Computed values

crystal & case & functional & remark & energy of the adsorbed products relative to the separated reactants [eV] \\
\hline
clean Ru(0001) & reaction RuO4 → RuO3* + O* at a full inhibitor layer of CF3COOH (bound by CF3COOH → C2O2F3* + ½ H2; 6.3 per nm²), simulation cell cross-section 1.57 nm² & rev-vdW-DF2//r²SCAN+rVV10 & not checked against measurements; the inhibitors move aside, over an unknown barrier & -2.03 \\